PHS2 (Pna21, no. 33) / r2SCAN meta-GGA / net magnetic moment 0.00 μB/atom
MnPd7 (Fm-3m, no. 225) / r2SCAN+rVV10 / net magnetic moment 0.84 μB/atom
Al4BiAs3 (P-43m, no. 215) / r2SCAN+rVV10 / net magnetic moment 0.00 μB/atom
Al2SiTe (C2/m, no. 12) / r2SCAN+rVV10 / net magnetic moment 0.00 μB/atom
Ca4MnS5 (I-4) / r2SCAN+rVV10 (remark: the magnetic order is undecided) / net magnetic moment 0.50 μB/atom
BaY2ZnO5 (Pnma) / r2SCAN+rVV10 / net magnetic moment 0.00 μB/atom
LuBi2O4Cl (P4/mmm, no. 123) / rev-vdW-DF2 / net magnetic moment 0.00 μB/atom
Ca3W2O9 (R-3c, no. 167) / HSE06 hybrid DFT / net magnetic moment 0.00 μB/atom
La3SnTe2 (C2/c, no. 15) / r2SCAN meta-GGA / net magnetic moment 0.00 μB/atom
TbPd2Si2 (I4/mmm, no. 139) / r2SCAN meta-GGA (remark: 4f moments left out) / net magnetic moment 0.00 μB/atom
kappa-Co3AlC (Pm-3m, no. 221) / r2SCAN meta-GGA / net magnetic moment 0.57 μB/atom
Ti2Ni-type Mg2Pd / r2SCAN+rVV10 / net magnetic moment 0.00 μB/atom
Na4Au3Ga (I4/mcm, no. 140) / r2SCAN meta-GGA / net magnetic moment 0.00 μB/atom
YNi3ZnAl (P2/m, no. 10) / r2SCAN meta-GGA / net magnetic moment 0.00 μB/atom
Ca2AlSi3 (Imm2) / r2SCAN meta-GGA / net magnetic moment 0.00 μB/atom
Rb2NaMoCl6 (Fm-3m, no. 225) / HSE06 hybrid DFT / net magnetic moment 0.00 μB/atom
HfTi3N4 (Pm-3m) / r2SCAN meta-GGA / net magnetic moment 0.00 μB/atom
HgIn4Te2Se (P2/m, no. 10) / HSEsol / net magnetic moment 0.00 μB/atom
alpha-S (Fddd) / HSE06+D3 / net magnetic moment 0.00 μB/atom
Y3RuAl3Si2 (P-62m, no. 189) / r2SCAN meta-GGA / net magnetic moment 0.00 μB/atom
Ba2SnTe3 (C2/m, no. 12) / r2SCAN+rVV10 / net magnetic moment 0.00 μB/atom
Ti2Mo2C3 (R-3m) / r2SCAN meta-GGA / net magnetic moment 0.00 μB/atom
Cu5In (P-62m, no. 189) / r2SCAN meta-GGA / net magnetic moment 0.00 μB/atom
Nb2FeB2 (P4/mbm) / r2SCAN meta-GGA / net magnetic moment 0.00 μB/atom